DFT results

Crystal & Space group & Case & Theory & Remark & Result \\
\hline
Si & - & defect pair of boron on a lattice site and a chromium interstitial defect, total spin moment of 4 μB in the +1 charge state and 5 μB in the 0 charge state & HISS & such values missed their lab check & emission linewidth at 0 K for electron capture by the +1 charge state 0.07 eV; PL band width W(0 K) for hole capture by the 0 state 0.07 eV \\
Sc_Ti at the 180° (100) domain wall in tetragonal BaTiO3 & - & epitaxially strained to SrTiO3 (a and b fixed), charge state q = -1, defect at fractional coordinates (0.5, 0.5, 0.5) of the non-polar parent cell, one defect per 65 Å² of wall, planar wall motion & r2SCAN+rVV10 & not checked against measurements; uncorrected for its images' field, which can attract the wall & Ea for the wall step through the defect, easier direction 0.155 eV; energy barrier for the domain wall to step through the defect in the harder direction 0.155 eV; maximum cumulative energy rise as the domain wall passes the defect, easier direction 0.352 eV; highest overall energy barrier for domain-wall motion past the defect in the harder direction 0.353 eV \\
Ge(001)-2×1 with all other surface sites capped by Cl & - & band of the bend of GeH bonded to three Ge (2 modes per cell) at the reacting site after the step SiH4(g) → SiH3* + H* (at the two atoms of one dimer (bare Ge and bare Ge)), cell covering 2.6 square nanometres & rev-vdW-DF2 & not checked against measurements; the product may have lower forms & integrated IR absorption intensity per cell, polarised along the surface normal 0.4 km/mol \\
IrCl3 + CH3CH2I → Ir(C2H5)Cl3I (gas phase, oxidative addition) & - & - & ωB97M-V//ωB97X-D3(BJ) & this method missed its lab check on activation energies; part of the path wasn't followed, so the barrier may be higher; strong spin-orbit coupling is left out; backside and radical paths weren't searched & enthalpy of the singlet transition state relative to the separated reactants at 298 K -12.6 kJ mol⁻¹ \\
Au at the Σ5 (210)/[001] symmetric tilt GB in body-centred cubic Mo & - & substitutional for Mo in the GB plane, 0.89 nm² per solute & r2SCAN meta-GGA & this method missed its lab check & segregation energy ΔE_seg from a bulk Mo substitutional site (negative if bound) -0.90 eV \\
LaCl3 (10-10) surface & - & reaction La* + 3 Cl* + 3 H2O(g) → La vacancy + La(OH)3(g) + 3 HCl(g) at a top La atom (originally bonded to 8 Cl), simulation cell with a 1.96 nm² cross-section parallel to the surface & rev-vdW-DF2//r2SCAN+rVV10 & r2SCAN+rVV10 missed its lab check on which materials etch & ΔE_overall per atom removed 6.28 eV \\
amorphous ternary oxide containing indium and gallium in a mole ratio of 1 to 1 & - & O atom (bonded to 2 In and 2 Ga at 1.93 to 2.22 Å), pristine structure from quench run 6 & r2SCAN meta-GGA & such values missed their lab check; a learned potential made the glass; the sign means little, as η is near 1 & NQCC C_Q for ¹⁷O 1.86 MHz; asymmetry parameter of the nuclear quadrupole interaction 0.92 \\
otherwise clean Si0.5Ge0.5(001)-2×1, strained to the lattice of Si (−2.0%) & - & reaction SiHCl* → SiCl* + H* (decomposition of an adsorbed fragment; the group's H moves to a surface Ge atom that is bonded to its site) bridging neighbouring atoms of two dimers in one row (Si and Si), 2.36 nm² cell & r2SCAN+rVV10 & one random arrangement of the alloy; the reference surface relaxed to a lower form & ZPE correction to Ea -0.09 eV; ZPE(final state) − ZPE(initial state) -0.03 eV \\
bare Cu(111) & - & reaction C5H5* → C5H4* + H* (ligand's decomposition on a metal; following CpH → C5H5* + H), 0.88 nm² cell & r2SCAN+rVV10 & - & q_Bader of the reacting H atom at the TS -0.06 e \\
polar orthorhombic (Pca21) HfO2 with Y on 3.12% of the cation sites and F on 1.56% of the anion sites & - & cell and ions relaxed to zero stress, single Hf31YO63F SQS cell, single-domain state, 1 along the long axis, 3 along P measured from the fluorite phase & r2SCAN meta-GGA & not checked against measurements & elastic stiffness constant C44 95 GPa; elastic stiffness constant C55 91 GPa; elastic stiffness constant C66 133 GPa \\
Ni3Al & Pm-3m & sulfur trapped by the aluminum vacancy & PBEsol on rescaled r2SCAN geometries & not checked against measurements; run without spin, though r2SCAN would give the crystal moments & log10 of the vacancy concentration per host atom required to trap 50% of the S at 100 °C -44.0; log10 of the vacancy concentration per host atom required to trap 50% of the S at 400 °C -25.6; log10 of the vacancy concentration per host atom required to trap 50% of the S at 800 °C -17.0 \\
amorphous Ga-Zn oxide (Ga:Zn = 1:2) & - & O atom (bonded to 4 Zn; 3.72 Å from the defect) at an O vacancy (charge 0; the missing O was bonded to 1 Ga and 3 Zn; nearest metals Zn at 1.4 Å, Ga at 1.7 Å, Zn at 1.9 Å, Zn at 2.4 Å and Zn at 3.4 Å) & LAK on r2SCAN geometries & such values missed their lab check; a learned potential made the glass & NQCC C_Q for ¹⁷O 2.14 MHz \\
surface step Ru(acac)3* → Ru(CH3C(O)CHC(CH2)O)(acac)2* + H* on a slab of Ru(0001) carrying 5.7 preadsorbed NH per nm² & - & 1.59 nm² cell, acac: acetylacetonate & rev-vdW-DF2 & this method missed its lab check on clean surfaces' barriers & ETS − EIS, with the adsorbed reactant as initial state 0.16 eV \\
reaction SiH3CH3* → SiH2CH3* + H* on Si-terminated CoSi2(111) precovered with 6.3 CH2CHCH2 per nm² & - & 1.12 nm² of surface per periodic cell & harmonic transition-state theory on optB88-vdW//rev-vdW-DF2 & the same calculation in rev-vdW-DF2 missed its lab check on clean surfaces' barriers; the surface itself rearranges; the search may have missed a lower arrangement of the layer; no saddle was found on the path & base-10 logarithm of the forward reaction rate constant in s⁻¹ at 200 °C -11.0; base-10 logarithm of the forward reaction rate constant in s⁻¹ at 300 °C -7.0; base-10 logarithm of the forward reaction rate constant in s⁻¹ at 400 °C -4.2; decadic logarithm of the reactive sticking coefficient at 300 °C in the absence of blocking by the layer -18.1 \\
GaN & P63mc & struck Ga lattice atom, wurtzite phase, 51.4 eV PKA bonded to 4 N, 192 atoms, T = 0 K, launched ~3° off [10-10] and 59° off the vector to a bonded neighbor, aimed to miss the N atom 3.7 Å ahead by 0.6 Å, one MD run & r2SCAN molecular dynamics & - & E_pot(t = 57.77 fs) − E_pot(perfect crystal) 33.16 eV; E_pot(t = 87.71 fs) − E_pot(perfect crystal) 37.09 eV; E_pot(t = 129.51 fs) − E_pot(perfect crystal) 38.56 eV; E_pot(t = 195.94 fs) − E_pot(perfect crystal) 29.29 eV; E_pot(t = 291.35 fs) − E_pot(perfect crystal) 29.05 eV; E_pot(t = 434.03 fs) − E_pot(perfect crystal) 26.75 eV \\
NiSi & Pnma & solute Sc atoms, Δμi ≤ 0 and vacancy E_f ≥ 0 as the only bounds on the rich limits, no limits from other compounds & optB86b-vdW on r2SCAN geometries & the same calculation in r2SCAN missed its lab check; this route is in doubt & Q (V_Ni mechanism, equilibrium, Ni-rich, from the most stable site) 6.19 eV; equilibrium activation energy for diffusion by the Ni vacancy mechanism, relative to its most stable site (Si-rich limit) 3.25 eV \\